First-principles data

the reaction Al(CH3)2* + RhCl(CO)2* → Al(CH3)2Cl* + Rh(CO)2* on Al/Rh-terminated RhAl(110) by optB88-vdW//rev-vdW-DF2 (remark: this method puts whole depositions too far uphill) -> reaction energy (each species adsorbed separately) -0.88 eV
HCHO adsorbed on Si-terminated IrSi(011) (axes b < a < c) by r2SCAN+rVV10//rev-vdW-DF2 (remark: the same calculation in rev-vdW-DF2 missed its lab check) -> adsorption energy (negative if bound) -2.17 eV, formation energy (against CH4(g), H2O(g) and H2(g)) 0.44 eV
hydrogenated amorphous silicon (a-Si:H) containing 10% hydrogen (H₁₂Si₁₀₈ supercell), one NO molecule, most stable site in a single supercell, center 2.53 Å from the nearest unperturbed host atom, shortest guest–host distance d(N–Si) = 2.02 Å by r2SCAN+rVV10 (remark: not checked against measurements; a learned potential made the glass; the search can miss sites where the gas takes an electron or reacts; for the intact gas, which may also react with the glass; the gas is partly an ion, which semilocal DFT favours) -> solution energy (from the free gas, negative if bound) -0.24 eV, zero-point correction to the solution energy 0.03 eV
4H-SiC, diffusion of the Se_Si-V_Si complex, path: the lowest for long-range travel within one plane, charge -2 by r²SCAN (remark: a rival form or path lies close; not checked against measurements) -> migration volume (positive if pressure raises the barrier) 3.0 Å³, slope of the migration barrier with tensile biaxial strain in the (001) plane -93 meV/%, slope of the migration barrier with tensile strain under uniaxial stress along [100] (minimum over orientations) -86 meV/%, slope of the migration barrier with tensile strain under uniaxial stress along [100] (maximum over orientations) 61 meV/%